DFT results

In0.5625Al0.4375P/In0.375Ga0.625P on GaAs(001) by HSE06 + SOC => barrier height for electrons going from In0.5625Al0.4375P to In0.375Ga0.625P -0.005 eV, barrier height for holes going from In0.5625Al0.4375P to In0.375Ga0.625P -0.247 eV, theoretical band gap of In0.5625Al0.4375P 2.203 eV, theoretical band gap of In0.375Ga0.625P 1.951 eV
interface of In0.6875Al0.1875Ga0.125As with AlAs1−xSbx (x = 0.25) grown on InP(001) by HSE06 + SOC => barrier height for electrons going from In0.6875Al0.1875Ga0.125As to AlAs0.75Sb0.25 0.599 eV, barrier height for holes going from In0.6875Al0.1875Ga0.125As to AlAs0.75Sb0.25 0.106 eV, theoretical band gap of In0.6875Al0.1875Ga0.125As 0.794 eV, theoretical band gap of AlAs0.75Sb0.25 1.500 eV
interface of Si1−xGex (x = 0.5625) with Ge grown on Si(001) by HSE06 + SOC => barrier height for electrons going from Si0.4375Ge0.5625 to Ge 0.195 eV, barrier height for holes going from Si0.4375Ge0.5625 to Ge -0.473 eV, theoretical band gap of Si0.4375Ge0.5625 0.733 eV, theoretical band gap of Ge 0.455 eV
interface of KTaO3 with KTaxNb1−xO3 (x = 0.25) grown on GdScO3(001) by a dielectric-dependent hybrid + SOC (remark: this method failed a lab check: barrier for electrons) => barrier height for electrons going from KTaO3 to KTa0.25Nb0.75O3 -0.591 eV
interface of LaInxLu1−xO3 (x = 0.75) with LaScxIn1−xO3 (x = 0.25) grown on LaSc0.25In0.75O3(001) by a dielectric-dependent hybrid + SOC (remark: this method failed a lab check: barrier for electrons) => barrier height for electrons going from LaIn0.75Lu0.25O3 to LaSc0.25In0.75O3 0.097 eV
interface of BaTiO3 with BaxCa1−xHfO3 (x = 0.5) grown on Ba0.5Ca0.5HfO3(001) by a dielectric-dependent hybrid + SOC (remark: this method failed a lab check: barrier for electrons) => barrier height for electrons going from BaTiO3 to Ba0.5Ca0.5HfO3 2.199 eV
interface of InxAl1−xP (x = 0.5625) with InxGa1−xAs (x = 0.375) grown on GaP0.5Sb0.5(001) by HSE06 + SOC => barrier height for electrons going from In0.5625Al0.4375P to In0.375Ga0.625As -0.603 eV, barrier height for holes going from In0.5625Al0.4375P to In0.375Ga0.625As -0.689 eV, theoretical band gap of In0.5625Al0.4375P 2.056 eV, theoretical band gap of In0.375Ga0.625As 0.765 eV
β-Al0.25In0.25Ga1.5O3/β-Al0.5In0.5GaO3 on β-Al0.25In0.25Ga1.5O3(010) by a dielectric-dependent hybrid + SOC => barrier height for electrons going from β-Al0.25In0.25Ga1.5O3 to β-Al0.5In0.5GaO3 -0.071 eV, theoretical band gap of β-Al0.25In0.25Ga1.5O3 4.944 eV, theoretical band gap of β-Al0.5In0.5GaO3 4.694 eV